{"formula": "VSb2Se4", "sg": "C2/m", "xc": "r²SCAN+rVV10", "vanadium phonon band centre [1/cm]": 190, "antimony phonon band centre [1/cm]": 105, "selenium phonon band centre [1/cm]": 134}
{"formula": "hR24-WB3", "sg": "R-3m, rhombohedral", "xc": "DFT-r2SCAN", "vibrational Helmholtz energy A_vib at 50 K [meV/atom]": 103, "vibrational Helmholtz energy A_vib at 100 K [meV/atom]": 103, "vibrational Helmholtz energy A_vib at 200 K [meV/atom]": 98, "vibrational Helmholtz energy A_vib at 298 K [meV/atom]": 88, "vibrational Helmholtz energy A_vib at 600 K [meV/atom]": 31, "vibrational Helmholtz energy A_vib at 1000 K [meV/atom]": -95}